DFT results

r²SCAN + harmonic transition-state theory run on Si₂Ge≡Ge• centre near the SiO2/relaxed Si0.5Ge0.5(001) interface, 0.9 Å into the Si0.5Ge0.5 from interface 1, total charge 0, reaction: Ge-H → H in one of that atom's back bonds (remark: one path at one site in one model; only H's modes are counted, with one too many at the saddle; no tunnelling; the same calculation in HSE06 missed its lab check) finished: deuterium kinetic isotope effect (kH/kD) on the forward rate constant at 125 °C = 1.3, deuterium kinetic isotope effect (kH/kD) on the forward rate constant at 400 °C = 1.1
r²SCAN + harmonic transition-state theory run on undercoordinated In with one dangling bond, two bonds to As and one to O near the interface of Al2O3-capped, In-terminated InAs(001), 0.7 Å into the InAs from interface 2, the lower cation-terminated (001) face of InAs against Al2O3, total charge +1, reaction: In-H + H in a bond of the channel → bare In + H2 (remark: one path at one site in one model; only H's modes are counted; no tunnelling; not checked against measurements) finished: deuterium kinetic isotope effect (kH/kD) on the forward rate constant at 125 °C = 2.3, deuterium kinetic isotope effect (kH/kD) on the forward rate constant at 400 °C = 1.8, ratio of reverse rate constants for H and D, kr(H)/kr(D), at 125 °C = 4.0, ratio of reverse rate constants for H and D, kr(H)/kr(D), at 400 °C = 2.6